Simulation summary

CsCu₃Sc₂S₅ (space group Cmcm) | r²SCAN | ΔHf -1.35 eV per atom
Hf₃Rh₄Ge₂Si₂ (space group Immm) | r²SCAN | ΔHf -0.97 eV per atom
La₂Ni₄InP₃ (space group P4̄m2) | r²SCAN | ΔHf -0.87 eV per atom
Pu₅Os₃ (space group I4/mcm) | r²SCAN | ΔHf -0.14 eV per atom
CuRuO₃ (space group Im3̄) | r²SCAN | ΔHf -0.93 eV per atom
VCuSb (space group P4/nmm) | r²SCAN | ΔHf -0.14 eV per atom
Sc₈NiGa₃ (space group P6₃mc) | r²SCAN | ΔHf -0.53 eV per atom
Zr₂IrSi₂ (space group P4/mbm) | r²SCAN | ΔHf -1.10 eV per atom